Simulation summary

With HSE06, we obtain for a F–Sc defect pair (F_O–Sc_Hf) in baddeleyite-type hafnium oxide (charge +1, spin 1/2, on the O site with 3 Hf at a mean 2.08 Å, about C1 symmetry) a net spin on all the F atoms of 0.01 electrons, a net spin on all the Hf atoms of -0.03 electrons, a net spin on all the O atoms of 1.03 electrons and a net spin on all the Sc atoms of -0.01 electrons.

With PBEsol on HSE06 geometries, we obtain for Li on Ga's site next to interstitial F in wurtzite GaN in P63mc (charge -2, spin 1/2, about Cs symmetry) a net spin on all the F atoms of 0.11 electrons, a net spin on all the Ga atoms of 0.00 electrons, a net spin on all the Li atoms of 0.00 electrons and a net spin on all the N atoms of 0.89 electrons.

With PBEsol on HSE06 geometries, we obtain for a F–Ga defect pair (F_O–Ga_Mg) in rock-salt magnesium oxide (charge +1, spin 1/2, about C4v symmetry) (remark: this charge is never the stable one) a net spin on all the F atoms of 0.08 electrons, a net spin on all the Ga atoms of 0.36 electrons, a net spin on all the Mg atoms of 0.12 electrons and a net spin on all the O atoms of 0.44 electrons.